Compound & Symmetry & Case & Functional & Result \\
\hline
Sc$_{3}$Sb$_{2}$Te & Immm & - & the bands' velocities (r²SCAN, with PBEsol's spin-orbit correction) & unscreened plasma frequency ω$_{p}$ from the r²SCAN functional 3.67 eV \\
Sc$_{2}$IrAl & Fm-3m & spin-orbit: if heavy & the bands' velocities (r²SCAN, with PBEsol's spin-orbit correction) & unscreened plasma frequency ω$_{p}$ from the r²SCAN functional 2.50 eV \\
Hf$_{4}$Si$_{3}$AsTe$_{4}$ & Pmm2 & - & r2SCAN meta-GGA & unscreened plasma frequency ω$_{p}$ from the r²SCAN functional 3.31 eV; 300 K resistivity of 8-nm-wide square nanowires calculated with the r²SCAN functional 29.8 μΩ·cm; electrical resistivity due to phonon scattering at 77 K, calculated with Ziman's formula and the r2SCAN functional 2.36 μΩ·cm; Drude momentum relaxation time at T = 300 K calculated with r²SCAN 25.0 fs; phonon-limited temperature coefficient of resistivity α (r2SCAN, 300 K) 0.385 % per K; resistivity anisotropy ρ$_{max}$/ρ$_{min}$ (r2SCAN) 21.71 \\
Hf$_{3}$Be$_{2}$C$_{4}$ & R-3m & - & r2SCAN meta-GGA & unscreened plasma frequency ω$_{p}$ from the r²SCAN functional 3.07 eV; 300 K resistivity of 8-nm-wide square nanowires calculated with the r²SCAN functional 39.9 μΩ·cm; electrical resistivity due to phonon scattering at 77 K, calculated with Ziman's formula and the r2SCAN functional 1.10 μΩ·cm; Drude momentum relaxation time at T = 300 K calculated with r²SCAN 31.9 fs; temperature coefficient of the phonon-limited resistivity at 300 K 0.530 % per K; resistivity anisotropy ρ$_{max}$/ρ$_{min}$ (r2SCAN) 3.12 \\
Ti$_{4}$B$_{2}$C$_{2}$O & P6$_{3}$/mmc & - & r2SCAN meta-GGA & unscreened plasma frequency ω$_{p}$ from the r²SCAN functional 2.70 eV; 300 K resistivity of 8-nm-wide square nanowires calculated with the r²SCAN functional 56.9 μΩ·cm; phonon-limited electrical resistivity at 77 K from the Ziman formula 1.45 μΩ·cm; Drude momentum relaxation time at T = 300 K calculated with r²SCAN 20.8 fs; phonon-limited temperature coefficient of resistivity α (r2SCAN, 300 K) 0.487 % per K; resistivity anisotropy ρ$_{max}$/ρ$_{min}$ (r2SCAN) 1.72 \\
Hf$_{2}$InC MAX phase & - & spin-orbit: if heavy & the bands' velocities (r²SCAN, with PBEsol's spin-orbit correction) & unscreened plasma frequency ω$_{p}$ from the r²SCAN functional 4.11 eV \\
Hf8ReOs7 & Pm-3m & spin-orbit: if heavy & the bands' velocities (r²SCAN, with PBEsol's spin-orbit correction) & unscreened plasma frequency ω$_{p}$ from the r²SCAN functional 4.07 eV \\
TiNbB$_{4}$ & Immm & - & r2SCAN meta-GGA & unscreened plasma frequency ω$_{p}$ from the r²SCAN functional 6.68 eV; 300 K resistivity of 8-nm-wide square nanowires calculated with the r²SCAN functional 16.6 μΩ·cm; electrical resistivity due to phonon scattering at 77 K, calculated with Ziman's formula and the r2SCAN functional 0.27 μΩ·cm; Drude momentum relaxation time at T = 300 K calculated with r²SCAN 18.4 fs; phonon-limited temperature coefficient of resistivity α (r2SCAN, 300 K) 0.504 % per K; resistivity anisotropy ρ$_{max}$/ρ$_{min}$ (r2SCAN) 1.13 \\
Y$_{3}$Te$_{4}$ & Pm-3m & spin-orbit: if heavy & the bands' velocities (r²SCAN, with PBEsol's spin-orbit correction) & unscreened plasma frequency ω$_{p}$ from the r²SCAN functional 3.25 eV \\
Co$_{2}$PdTe$_{4}$ & Fd-3m & - & the bands' velocities (r²SCAN, with PBEsol's spin-orbit correction) & unscreened plasma frequency ω$_{p}$ from the r²SCAN functional 2.37 eV \\
HfTaN & P3m1 & spin-orbit: if heavy & the bands' velocities (r²SCAN, with PBEsol's spin-orbit correction) & unscreened plasma frequency ω$_{p}$ from the r²SCAN functional 3.35 eV \\
HfZr$_{5}$C$_{6}$ & C2/m & - & r2SCAN meta-GGA & unscreened plasma frequency ω$_{p}$ from the r²SCAN functional 3.29 eV; 300 K resistivity of 8-nm-wide square nanowires calculated with the r²SCAN functional 57.9 μΩ·cm; electrical resistivity due to phonon scattering at 77 K, calculated with Ziman's formula and the r2SCAN functional 0.95 μΩ·cm; Drude momentum relaxation time at T = 300 K calculated with r²SCAN 26.0 fs; phonon-limited temperature coefficient of resistivity α (r2SCAN, 300 K) 0.505 % per K; resistivity anisotropy ρ$_{max}$/ρ$_{min}$ 1.00 \\
Hf$_{4}$B$_{4}$BiS & P-6m2 & spin-orbit: if heavy & the bands' velocities (r²SCAN, with PBEsol's spin-orbit correction) & unscreened plasma frequency ω$_{p}$ from the r²SCAN functional 4.19 eV \\
Pr$_{2}$NiAs$_{2}$ & P6$_{3}$/mmc & - & r2SCAN meta-GGA & unscreened plasma frequency ω$_{p}$ from the r²SCAN functional 2.06 eV; 300 K resistivity of 8-nm-wide square nanowires calculated with the r²SCAN functional 88.3 μΩ·cm; electrical resistivity due to phonon scattering at 77 K, calculated with Ziman's formula and the r2SCAN functional 9.65 μΩ·cm; Drude relaxation time at 300 K 20.2 fs; phonon-limited temperature coefficient of resistivity α (r2SCAN, 300 K) 0.357 % per K; resistivity anisotropy ρ$_{max}$/ρ$_{min}$ (r2SCAN) 2.02 \\
Lu$_{3}$CdO & Pm-3m & spin-orbit: if heavy & the bands' velocities (r²SCAN, with PBEsol's spin-orbit correction) & unscreened plasma frequency ω$_{p}$ from the r²SCAN functional 3.24 eV \\
Th$_{3}$Ni$_{4}$Ge$_{4}$ & Immm & - & the bands' velocities (r²SCAN, with PBEsol's spin-orbit correction) & unscreened plasma frequency ω$_{p}$ from the r²SCAN functional 2.85 eV \\
terbium nickel phosphide (TbNi4P2) & P42/mnm, #136 & - & r2SCAN meta-GGA & unscreened plasma frequency ω$_{p}$ from the r²SCAN functional 2.65 eV; 300 K resistivity of 8-nm-wide square nanowires calculated with the r²SCAN functional 52.8 μΩ·cm; phonon-limited electrical resistivity at 77 K from the Ziman formula 6.38 μΩ·cm; Drude momentum relaxation time at T = 300 K calculated with r²SCAN 13.3 fs; phonon-limited temperature coefficient of resistivity α (r2SCAN, 300 K) 0.383 % per K; resistivity anisotropy ρ$_{max}$/ρ$_{min}$ (r2SCAN) 1.59 \\
Ni$_{3}$InGa$_{2}$ & P6/mmm & - & r2SCAN meta-GGA & unscreened plasma frequency ω$_{p}$ from the r²SCAN functional 4.67 eV; 300 K resistivity of 8-nm-wide square nanowires calculated with the r²SCAN functional 9.7 μΩ·cm; electrical resistivity due to phonon scattering at 77 K, calculated with Ziman's formula and the r2SCAN functional 1.39 μΩ·cm; Drude momentum relaxation time at T = 300 K calculated with r²SCAN 23.9 fs; phonon-limited temperature coefficient of resistivity α (r2SCAN, 300 K) 0.365 % per K; resistivity anisotropy ρ$_{max}$/ρ$_{min}$ 6.76 \\
Sc$_{8}$ZrN$_{6}$ & R-3 & - & r2SCAN meta-GGA & unscreened plasma frequency ω$_{p}$ from the r²SCAN functional 3.22 eV; 300 K resistivity of 8-nm-wide square nanowires calculated with the r²SCAN functional 31.7 μΩ·cm; electrical resistivity due to phonon scattering at 77 K, calculated with Ziman's formula and the r2SCAN functional 1.19 μΩ·cm; Drude momentum relaxation time at T = 300 K calculated with r²SCAN 19.5 fs; phonon-limited temperature coefficient of resistivity α (r2SCAN, 300 K) 0.473 % per K; resistivity anisotropy ρ$_{max}$/ρ$_{min}$ (r2SCAN) 5.85 \\
Ti$_{2}$ReSi$_{6}$ & C222 & spin-orbit: if heavy & the bands' velocities (r²SCAN, with PBEsol's spin-orbit correction) & unscreened plasma frequency ω$_{p}$ from the r²SCAN functional 3.16 eV \\
HfBeSi & P6$_{3}$/mmc & spin-orbit: if heavy & the bands' velocities (r²SCAN, with PBEsol's spin-orbit correction) & unscreened plasma frequency ω$_{p}$ from the r²SCAN functional 2.02 eV \\
Pm$_{5}$Ni$_{2}$ & C2/c & - & r2SCAN meta-GGA & unscreened plasma frequency ω$_{p}$ from the r²SCAN functional 1.99 eV; 300 K resistivity of 8-nm-wide square nanowires calculated with the r²SCAN functional 267.0 μΩ·cm; phonon-limited electrical resistivity at 77 K from the Ziman formula 54.79 μΩ·cm; Drude momentum relaxation time at T = 300 K calculated with r²SCAN 5.0 fs; phonon-limited temperature coefficient of resistivity α (r2SCAN, 300 K) 0.341 % per K; resistivity anisotropy ρ$_{max}$/ρ$_{min}$ (r2SCAN) 1.10 \\
Zr2BeBN & P63/mmc & - & r2SCAN meta-GGA & unscreened plasma frequency ω$_{p}$ from the r²SCAN functional 3.35 eV; 300 K resistivity of 8-nm-wide square nanowires calculated with the r²SCAN functional 37.7 μΩ·cm; phonon-limited electrical resistivity at 77 K from the Ziman formula 0.94 μΩ·cm; Drude momentum relaxation time at T = 300 K calculated with r²SCAN 27.6 fs; phonon-limited temperature coefficient of resistivity α (r2SCAN, 300 K) 0.473 % per K; resistivity anisotropy ρ$_{max}$/ρ$_{min}$ (r2SCAN) 1.39 \\
Ag3SF2 & Immm & - & r2SCAN meta-GGA & unscreened plasma frequency ω$_{p}$ from the r²SCAN functional 2.96 eV; 300 K resistivity of 8-nm-wide square nanowires calculated with the r²SCAN functional 31.6 μΩ·cm; electrical resistivity due to phonon scattering at 77 K, calculated with Ziman's formula and the r2SCAN functional 14.83 μΩ·cm; Drude momentum relaxation time at T = 300 K calculated with r²SCAN 7.3 fs; phonon-limited temperature coefficient of resistivity α (r2SCAN, 300 K) 0.351 % per K; resistivity anisotropy ρ$_{max}$/ρ$_{min}$ 26.51 \\